According to r2SCAN-D4//ωB97X-D3(BJ), gaseous GeH2(NCMe) (name: (acetonitrile)dihydridogermanium) (remark: not checked against measurements) has a vertical IP of 7.65 eV, an adiabatic ionization energy (AIE) of 7.00 eV, an electron affinity (adiabatic, anion in loosely held pieces) of 0.97 eV and a vertical detachment energy (VDE) of the anion as a loosely bound fragment complex of 1.78 eV. According to r2SCAN-D4//ωB97X-D3(BJ), gaseous HfCp2Cl (name: chlorobis(cyclopentadienyl)hafnium) (remark: not checked against measurements) has a vertical IP of 6.05 eV, an adiabatic ionization energy (AIE) of 6.00 eV, a VEA of 0.20 eV, an EA_adiab of 0.44 eV and a first VDE of the corresponding monoanion of 0.53 eV. According to ωB97M-V//ωB97X-D3(BJ), gaseous Zn(dmae) (name: (2-dimethylaminoethoxo)zinc) (remark: not checked against measurements) has a vertical IP of 6.93 eV, a VEA of 0.68 eV, an EA_ad (rearranged anion structure) of 1.27 eV and an anion vertical detachment energy (after anion rearrangement) of 2.11 eV. At the PBE0-D3(BJ)//ωB97X-D3(BJ) level, gaseous GeMe3(StBu) (name: (tert-butanethiolato)trimethylgermane) (remark: not checked against measurements) shows a vertical IP of 8.05 eV and an adiabatic ionization energy (AIE) of 7.80 eV. At the r2SCAN-D4//ωB97X-D3(BJ) level, gaseous Hf(NH2)2(NMe2)2 (name: diamidobis(dimethylamido)hafnium) (remark: not checked against measurements) shows a vertical IP of 7.19 eV and an adiabatic ionization energy (AIE) of 6.72 eV. According to ωB97M-V//ωB97X-D3(BJ), gaseous SiFClI (name: chlorofluoroiodosilyl radical) (remark: not checked against measurements) has a vertical IP of 8.84 eV, a VEA of 2.07 eV, an EA_adiab of 3.10 eV and a first VDE of the corresponding monoanion of 3.69 eV. At the ωB97M-V//ωB97X-D3(BJ) level, gaseous Hf(NMe2)(OEt) (name: (dimethylamido)(ethoxo)hafnium) (remark: not checked against measurements) shows a vertical IP of 6.29 eV and an adiabatic ionization energy (AIE) of 5.97 eV. According to ωB97M-V//ωB97X-D3(BJ), gaseous SeH(NCO) (name: hydrido(isocyanato)selenium) (remark: not checked against measurements) has a vertical IP of 9.29 eV, an adiabatic ionization energy (AIE) of 9.11 eV and an EA_adiab of 1.55 eV. At the r2SCAN-D4//ωB97X-D3(BJ) level, gaseous TaCl4(NSi2H6) (name: tetrachloro(disilylamido)tantalum) (remark: not checked against measurements) shows a vertical IP of 9.92 eV, an adiabatic ionization energy (AIE) of 9.05 eV, a VEA of 1.80 eV, an EA_adiab of 2.12 eV and a first VDE of the corresponding monoanion of 2.42 eV. According to r2SCAN-D4//ωB97X-D3(BJ), gaseous P(OMe) (name: methoxophosphorus) (remark: not checked against measurements) has a vertical IP of 8.34 eV, an adiabatic ionization energy (AIE) of 8.05 eV, a VEA of 0.50 eV, an EA_adiab of 0.62 eV and a first VDE of the corresponding monoanion of 0.70 eV. At the B2GP-PLYP-D3(BJ)//ωB97X-D3(BJ) level, gaseous ZrCl3(OSiH3) (name: trichloro(siloxo)zirconium) (remark: not checked against measurements) shows a vertical IP of 11.69 eV, an adiabatic ionization energy (AIE) of 10.86 eV, a VEA of 0.36 eV, an EA_adiab of 1.16 eV and a first VDE of the corresponding monoanion of 2.04 eV. According to PBE0-D3(BJ)//ωB97X-D3(BJ), gaseous Hf(NH3) (name: amminehafnium) (remark: not checked against measurements) has a vertical IP of 5.39 eV and an adiabatic ionization energy (AIE) of 5.30 eV. At the B2GP-PLYP-D3(BJ)//ωB97X-D3(BJ) level, gaseous Rh(C5Me5)(C2H4) (name: (ethylene)(pentamethylcyclopentadienyl)rhodium) (remark: not checked against measurements) shows a vertical IP of 6.28 eV, an adiabatic ionization energy (AIE) of 5.98 eV, a VEA of 0.34 eV, an EA_adiab of 0.64 eV and a first VDE of the corresponding monoanion of 1.01 eV. According to r2SCAN-D4//ωB97X-D3(BJ), gaseous Ti(allyl)Cl3 (name: (allyl)trichlorotitanium) (remark: not checked against measurements) has a vertical IP of 8.88 eV, an adiabatic ionisation energy to the rearranged cation of 8.92 eV, a VEA of 1.75 eV, an EA_adiab of 2.20 eV and a first VDE of the corresponding monoanion of 2.49 eV. At the PBE0-D3(BJ)//ωB97X-D3(BJ) level, gaseous GaMe(NHtBu) (name: (tert-butylamido)(methyl)gallium) (remark: not checked against measurements) shows a vertical IP of 7.18 eV, an adiabatic ionization energy (AIE) of 5.83 eV, a VEA of 0.68 eV, an EA_adiab of 1.14 eV and a first VDE of the corresponding monoanion of 1.47 eV. According to r2SCAN-D4//ωB97X-D3(BJ), gaseous GaF3(C2H4) (name: (ethylene)trifluorogallium) (remark: not checked against measurements) has a vertical IP of 11.73 eV, an adiabatic ionisation energy (cation relaxes to weakly associated fragments) of 10.34 eV, an EA_ad (rearranged anion structure) of 2.00 eV and an anion vertical detachment energy (after anion rearrangement) of 3.27 eV. At the B2GP-PLYP-D3(BJ)//ωB97X-D3(BJ) level, gaseous AlMe3(CO) (name: carbonyltrimethylaluminium) (remark: not checked against measurements) shows a vertical IP of 9.45 eV, an adiabatic ionization energy (AIE) of 8.51 eV, an EA_adiab of 0.53 eV and a first VDE of the corresponding monoanion of 1.46 eV. According to r2SCAN-D4//ωB97X-D3(BJ), gaseous RuF3 (name: ruthenium trifluoride) (remark: not checked against measurements) has a vertical IP of 10.43 eV, a VEA of 2.31 eV, an EA_adiab of 2.67 eV and a first VDE of the corresponding monoanion of 3.50 eV. According to PBE0-D3(BJ)//ωB97X-D3(BJ), gaseous Hf(SMe)4 (name: tetrakis(methanethiolato)hafnium) (remark: not checked against measurements) has a vertical IP of 8.40 eV, an adiabatic ionization energy (AIE) of 8.00 eV, a VEA of 0.46 eV, an EA_adiab of 1.04 eV and a first VDE of the corresponding monoanion of 1.39 eV. At the PBE0-D3(BJ)//ωB97X-D3(BJ) level, gaseous AlMe3(C2H4) (name: (ethylene)trimethylaluminium) (remark: not checked against measurements) shows a vertical IP of 9.03 eV, an adiabatic ionization energy (AIE) of 8.19 eV, an EA_adiab of 0.70 eV and a first VDE of the corresponding monoanion of 2.02 eV. According to r2SCAN-D4//ωB97X-D3(BJ), gaseous BH(NHMe)2 (name: bis(methylamino)borane) (remark: this method's mean absolute error is over its lab check's limit) has a vertical IP of 8.06 eV. At the B2GP-PLYP-D3(BJ)//ωB97X-D3(BJ) level, gaseous SiMeCl3 (name: trichloro(methyl)silane) (remark: not checked against measurements) shows a vertical IP of 11.48 eV, an adiabatic ionization energy (AIE) of 10.70 eV and a first VDE of the corresponding monoanion of 2.45 eV. According to PBE0-D3(BJ)//ωB97X-D3(BJ), gaseous GaI3 (name: gallium triiodide) has a vertical IP of 9.22 eV. At the PBE0-D3(BJ)//ωB97X-D3(BJ) level, gaseous SiF3Br (name: bromotrifluorosilane) shows a vertical IP of 12.04 eV and an adiabatic ionization energy (AIE) of 11.49 eV.